DFT results

compound; theory; remark; Gibbs adsorption energy within the harmonic approximation at 200 °C and 10 Pa [eV]; Gibbs adsorption energy within the harmonic approximation at 300 °C and 10 Pa [eV]; Gibbs adsorption energy within the harmonic approximation at 400 °C and 10 Pa [eV]
CH3CH2OH on Mo(110); r2SCAN+rVV10//rev-vdW-DF2; the same calculation in rev-vdW-DF2 missed its lab check on binding energies; 0.16; 0.41; 0.66